We ran r2SCAN+rVV10 on amorphous Al54Y24Si22 oxide (remark: a learned potential made the glass) and found that its mean Born charge of Al is 2.73 e, its mean Born charge of O is -1.88 e, its mean Born charge of Si is 3.16 e and its mean Born charge of Y is 3.61 e.
We ran r2SCAN+rVV10 on amorphous B$_{0.44}$Ge$_{0.36}$Si$_{0.2}$O$_{1.78}$ (remark: a learned potential made the glass) and found that its mean Born charge of B is 2.23 e, its mean Born charge of Ge is 3.14 e, its mean Born charge of O is -1.56 e and its mean Born charge of Si is 3.29 e.
We ran r2SCAN+rVV10 on amorphous Zr53Si47 oxide (remark: a learned potential made the glass) and found that its mean Born charge of O is -2.09 e, its mean Born charge of Si is 3.51 e and its mean Born charge of Zr is 4.77 e.
We ran r2SCAN+rVV10 on amorphous Ta$_{0.54}$Si$_{0.18}$Hf$_{0.17}$Al$_{0.11}$O$_{2.21}$ (remark: a learned potential made the glass) and found that its mean Born charge of Al is 3.25 e, its mean Born charge of Hf is 4.96 e, its mean Born charge of O is -2.23 e, its mean Born charge of Si is 3.75 e and its mean Born charge of Ta is 5.65 e.
When amorphous Ti$_{0.88}$Mg$_{0.12}$O$_{1.88}$ is calculated with r2SCAN+rVV10 (remark: a learned potential made the glass), the mean Born charge of Mg is 2.37 e, the mean Born charge of O is -2.60 e and the mean Born charge of Ti is 5.24 e.
When amorphous Hf$_{0.32}$La$_{0.3}$Si$_{0.22}$Al$_{0.16}$O$_{1.77}$ is calculated with r2SCAN+rVV10 (remark: a learned potential made the glass), the mean Born charge of Al is 2.84 e, the mean Born charge of Hf is 4.70 e, the mean Born charge of La is 4.09 e, the mean Born charge of O is -2.21 e and the mean Born charge of Si is 3.33 e.
When amorphous zirconium hafnium oxide (Hf/(Zr+Hf) = 0.2) is calculated with r2SCAN+rVV10 (remark: a learned potential made the glass), the mean Born charge of Hf is 5.13 e, the mean Born charge of O is -2.59 e and the mean Born charge of Zr is 5.19 e.
When amorphous Si$_{0.68}$B$_{0.17}$La$_{0.15}$O$_{1.84}$ is calculated with r2SCAN+rVV10 (remark: a learned potential made the glass), the mean Born charge of B is 2.24 e, the mean Born charge of La is 3.78 e, the mean Born charge of O is -1.72 e and the mean Born charge of Si is 3.26 e.
We ran r2SCAN+rVV10 on amorphous Ge$_{0.1}$Se$_{0.76}$S$_{0.14}$ (remark: a learned potential made the glass) and found that its mean Born charge of Ge is 2.43 e, its mean Born charge of S is -0.81 e and its mean Born charge of Se is -0.17 e.
We ran r2SCAN+rVV10 on amorphous La63Al19Hf9Y9 oxynitride with 32% N (remark: a learned potential made the glass) and found that its mean Born charge of Al is 2.48 e, its mean Born charge of Hf is 3.88 e, its mean Born charge of La is 4.03 e, its mean Born charge of N is -3.09 e, its mean Born charge of O is -2.62 e and its mean Born charge of Y is 3.66 e.
We ran r2SCAN+rVV10 on amorphous In$_{0.51}$Si$_{0.27}$Ge$_{0.22}$O$_{1.75}$ (remark: a learned potential made the glass) and found that its mean Born charge of Ge is 3.38 e, its mean Born charge of In is 3.26 e, its mean Born charge of O is -1.89 e and its mean Born charge of Si is 3.29 e.
We ran r2SCAN+rVV10 on amorphous silicon magnesium oxynitride (Mg/(Si+Mg) = 0.22, N/(N+O) = 0.78) (remark: a learned potential made the glass) and found that its mean Born charge of Mg is 2.15 e, its mean Born charge of N is -2.38 e, its mean Born charge of O is -2.04 e and its mean Born charge of Si is 3.18 e.
When amorphous Y41Si22Lu21Hf16 oxide is calculated with r2SCAN+rVV10 (remark: a learned potential made the glass), the mean Born charge of Hf is 4.62 e, the mean Born charge of Lu is 3.61 e, the mean Born charge of O is -2.20 e, the mean Born charge of Si is 3.23 e and the mean Born charge of Y is 3.74 e.
When amorphous Zn$_{0.73}$Sn$_{0.22}$In$_{0.05}$O$_x$ is calculated with r2SCAN+rVV10 (remark: a learned potential made the glass), the mean Born charge of In is 3.18 e, the mean Born charge of O is -2.07 e, the mean Born charge of Sn is 3.92 e and the mean Born charge of Zn is 2.13 e.
We ran r2SCAN+rVV10 on amorphous In$_{0.85}$Si$_{0.08}$Mg$_{0.07}$O$_{1.5}$ (remark: a learned potential made the glass) and found that its mean Born charge of In is 3.21 e, its mean Born charge of Mg is 2.06 e, its mean Born charge of O is -2.08 e and its mean Born charge of Si is 3.26 e.
When amorphous B$_{0.68}$Y$_{0.17}$P$_{0.15}$O$_{1.65}$ is calculated with r2SCAN+rVV10 (remark: a learned potential made the glass), the mean Born charge of B is 2.32 e, the mean Born charge of O is -1.66 e, the mean Born charge of P is 3.59 e and the mean Born charge of Y is 3.66 e.
When amorphous Ti$_{0.51}$Al$_{0.31}$Zr$_{0.18}$O$_{1.85}$ is calculated with r2SCAN+rVV10 (remark: a learned potential made the glass), the mean Born charge of Al is 3.22 e, the mean Born charge of O is -2.41 e, the mean Born charge of Ti is 4.87 e and the mean Born charge of Zr is 5.32 e.
When amorphous lanthanum magnesium oxide (Mg/(La+Mg) = 0.25) is calculated with r2SCAN+rVV10 (remark: a learned potential made the glass), the mean Born charge of La is 4.00 e, the mean Born charge of Mg is 1.94 e and the mean Born charge of O is -2.53 e.
We ran r2SCAN+rVV10 on amorphous Zn51Ga49 oxide (remark: a learned potential made the glass) and found that its mean Born charge of Ga is 2.87 e, its mean Born charge of O is -1.99 e and its mean Born charge of Zn is 2.11 e.
When amorphous Zr$_{0.95}$Ti$_{0.05}$O$_2$ is calculated with r2SCAN+rVV10 (remark: a learned potential made the glass), the mean Born charge of O is -2.60 e, the mean Born charge of Ti is 4.78 e and the mean Born charge of Zr is 5.23 e.
When amorphous B42Si40Al11Zn7 oxide is calculated with r2SCAN+rVV10 (remark: a learned potential made the glass), the mean Born charge of Al is 2.69 e, the mean Born charge of B is 2.21 e, the mean Born charge of O is -1.60 e, the mean Born charge of Si is 3.23 e and the mean Born charge of Zn is 1.95 e.
We ran r2SCAN+rVV10 on amorphous Zn$_{0.69}$In$_{0.31}$O$_x$ (remark: a learned potential made the glass) and found that its mean Born charge of In is 3.16 e, its mean Born charge of O is -2.11 e and its mean Born charge of Zn is 2.11 e.
When amorphous Zn$_{0.69}$In$_{0.24}$W$_{0.07}$O$_{1.26}$ is calculated with r2SCAN+rVV10 (remark: a learned potential made the glass), the mean Born charge of In is 3.21 e, the mean Born charge of O is -2.11 e, the mean Born charge of W is 5.71 e and the mean Born charge of Zn is 2.14 e.
We ran r2SCAN+rVV10 on amorphous In18Te70Se12 (remark: a learned potential made the glass) and found that its mean Born charge of In is 3.09 e, its mean Born charge of Se is -2.37 e and its mean Born charge of Te is -0.39 e.